First-principles data

formula & space group & functional & bulk modulus [GPa] \\
\hline
pyrite-type CdO$_{2}$ & - & DFT (r2SCAN) & 126 \\
Pr-Pd-Cd compound Pr$_{2}$Pd$_{2}$Cd & P4/mbm & DFT (r2SCAN) & 77 \\
Ra$_{4}$ZrO$_{6}$ (radium zirconium oxide) & R$\bar{3}$c & DFT (r2SCAN) & 75 \\
LiCu$_{3}$S$_{3}$ (lithium copper sulfide) & R$\bar{3}$ & DFT (r2SCAN) & 52 \\